Simulation summary

Fe14ZnGa in Cmmm; r2SCAN; states at the Fermi level: 0.49 per eV per atom
Er2Re3Si5 in P4/mnc; r2SCAN; states at the Fermi level: 0.36 per eV per atom
Ir3In2Sn2 in No. 12; r2SCAN; states at the Fermi level: 0.61 per eV per atom
IrPd3In4 in No. 123; r2SCAN; states at the Fermi level: 0.28 per eV per atom
Y5NiCu4 in No. 123; r2SCAN; states at the Fermi level: 0.63 per eV per atom
InZr4Se8 in No. 166; r²SCAN+rVV10; states at the Fermi level: 0.32 per eV per atom
Sc3OsZn2 in No. 65; r2SCAN; states at the Fermi level: 0.40 per eV per atom
ZrPdIn2 in Cmcm; r2SCAN; states at the Fermi level: 0.61 per eV per atom
TaCuZn in I4mm; r2SCAN; states at the Fermi level: 0.47 per eV per atom
Y4Cu3Zn in No. 47; r2SCAN; states at the Fermi level: 0.55 per eV per atom
Pd2TeSe2 in No. 11; r2SCAN; states at the Fermi level: 0.46 per eV per atom
Zr4CuZn in No. 124; r2SCAN; states at the Fermi level: 1.19 per eV per atom
La2Ni3Si2 in No. 14; r2SCAN; states at the Fermi level: 0.55 per eV per atom
MnAu5Zn6 in No. 71; r2SCAN; states at the Fermi level: 0.28 per eV per atom
YAg4Zn2 in I4/mmm; r2SCAN; states at the Fermi level: 0.48 per eV per atom
ScRhPtCu in No. 216; r2SCAN; states at the Fermi level: 0.49 per eV per atom
BaZn3 in No. 59; r2SCAN; states at the Fermi level: 0.58 per eV per atom
ZrFe6Al6 in No. 71; r2SCAN; states at the Fermi level: 0.45 per eV per atom
BaRuZn3 in No. 221; r2SCAN; states at the Fermi level: 0.35 per eV per atom
Ti2Ni3Al in No. 65; r2SCAN; states at the Fermi level: 0.64 per eV per atom
Sc2NiSn in No. 11; r2SCAN; states at the Fermi level: 0.35 per eV per atom
Mn3NiRh12 in No. 123; r2SCAN; states at the Fermi level: 1.10 per eV per atom
Hf4Pd15Al in P4/mmm; r2SCAN; states at the Fermi level: 0.087 per eV per atom
TiMn4Sn in No. 216; r2SCAN; states at the Fermi level: 0.85 per eV per atom